We ran r2SCAN (VASP) on substitutional Sc on the Si site at the (6,2) double Shockley stacking fault on the (0001) plane in SiC (space group P63mc) (4H, Zhdanov sequence towards the Si face, q = -1) and found that its Bader charge of Sc (on the site nearest the fault plane) is 1.7 e, its shortest Sc-C distance (on the site nearest the fault plane) is 2.102 Å, its displacement of Sc off its site (on the site nearest the fault plane) is 0.01 Å, its Bader charge of Sc (far from the fault) is 1.7 e, its shortest Sc-C distance (far from the fault) is 2.107 Å and its displacement of Sc off its site (far from the fault) is 0.07 Å.
We ran DFT-r2SCAN on substitutional Sc solute on the C site at a coherent (111) twin boundary in C (space group Fd-3m) (in the q = -1 charge state) and found that its Bader charge of Sc (on the site nearest the fault plane) is 1.47 e, its distance from Sc to its nearest atom (on the site nearest the fault plane) is 1.876 Å, its Bader charge of Sc (far from the fault) is 1.47 e and its distance from Sc to its nearest atom (far from the fault) is 1.884 Å.
When Sc on Mo's site at the top of the slip by 1/2[11-1] on (112) in Mo (space group Im-3m) is calculated with DFT-r2SCAN, the Bader charge of Sc (on the site nearest the fault plane) is 1.37 e, the distance from Sc to its nearest atom (on the site nearest the fault plane) is 2.774 Å, the Bader charge of Sc (far from the fault) is 1.36 e, the distance from Sc to its nearest atom (far from the fault) is 2.777 Å and the relaxation volume (far from the fault) is 3.0 Å³.
We ran DFT-r2SCAN on an extra Sc atom in amorphous SiO2 (charge +3, mean over cells' lowest sites) (remark: a learned potential made the glass) and found that its Bader charge of Sc is 2.17 e and its net spin moment is 0 μB.
We ran DFT-r2SCAN on substitutional Sc solute on the Ru site at the (0001) deformation fault (I2) in Ru (space group P63/mmc) and found that its Bader charge of Sc (on the site nearest the fault plane) is 1.53 e, its distance from Sc to its nearest atom (on the site nearest the fault plane) is 2.747 Å, its Bader charge of Sc (far from the fault) is 1.49 e, its distance from Sc to its nearest atom (far from the fault) is 2.701 Å and its relaxation volume (far from the fault) is 5.0 Å³.
When substitutional Sc solute on the Ga site at a coherent (111) twin boundary in GaAs (space group F-43m) (rotational twin, charge state 0) is calculated with r2SCAN (VASP), the Bader charge of Sc (on the site nearest the fault plane) is 1.6 e, the shortest Sc-As distance (on the site nearest the fault plane) is 2.595 Å, the displacement of Sc off its site (on the site nearest the fault plane) is 0.02 Å, the Bader charge of Sc (far from the fault) is 1.6 e, the shortest Sc-As distance (far from the fault) is 2.594 Å and the displacement of Sc off its site (far from the fault) is 0.01 Å.
When the H interstitial in cubic Sc2O3 (space group Ia-3) (in the q = +1 charge state) is calculated with DFT-r2SCAN, the Bader charge of Sc (one atom 3.4 Å from the defect's centre) is 2.07 e, the Bader charge of O (one atom 3.8 Å from the defect's centre) is -1.37 e, the Bader charge of Sc (one atom 3.9 Å from the defect's centre) is 2.07 e, the Bader charge of O (one atom 4.4 Å from the defect's centre) is -1.37 e and the Bader charge of O (one atom 5.4 Å from the defect's centre) is -1.37 e.
When substitutional Sc solute on the In site at a coherent (111) twin boundary in InP (space group F-43m) (rotational twin, charge state 0) is calculated with r2SCAN (VASP), the Bader charge of Sc (on the site nearest the fault plane) is 1.7 e, the shortest Sc-P distance (on the site nearest the fault plane) is 2.562 Å, the displacement of Sc off its site (on the site nearest the fault plane) is 0.01 Å, the Bader charge of Sc (far from the fault) is 1.7 e, the shortest Sc-P distance (far from the fault) is 2.562 Å and the displacement of Sc off its site (far from the fault) is 0.00 Å.
We ran r2SCAN+rVV10 on one Sc atom on free-standing pristine monolayer 1H-WS2 (where it lands) and found that its Bader charge of Sc is 1.03 e, its Hirshfeld moment of Sc is 1.55 μB, its net spin moment is 3 μB, its shortest Sc-S distance is 2.54 Å and its shortest Sc-W distance is 3.33 Å.
When substitutional Sc solute on the Cu site at a coherent (111) twin boundary in Cu (space group Fm-3m) is calculated with DFT-r2SCAN, the Bader charge of Sc (on the site nearest the fault plane) is 1.52 e, the distance from Sc to its nearest atom (on the site nearest the fault plane) is 2.604 Å, the Bader charge of Sc (far from the fault) is 1.51 e, the distance from Sc to its nearest atom (far from the fault) is 2.602 Å and the relaxation volume (far from the fault) is 9.4 Å³.
When Sc_In at the (0001) I1 stacking fault in InN (space group P63mc) (in the q = 0 charge state) is calculated with DFT-r2SCAN, the Bader charge of Sc (on the site nearest the fault plane) is 1.92 e, the distance from Sc to its nearest atom (on the site nearest the fault plane) is 2.106 Å, the Bader charge of Sc (far from the fault) is 1.92 e, the distance from Sc to its nearest atom (far from the fault) is 2.107 Å and the relaxation volume (far from the fault) is -2.5 Å³.
We ran DFT-r2SCAN on an additional scandium atom in the amorphous InGaZnO4 matrix (net charge +3, mean of the cells) (remark: a learned potential made the glass) and found that its Bader charge of Sc (at the start of migration) is 2.12 e, its net spin moment (at the start of migration) is 0 μB, its distance from Sc to its nearest atom (at the start of migration) is 2.02 Å and its strain energy of the glass (at the start of migration) is 5.41 eV.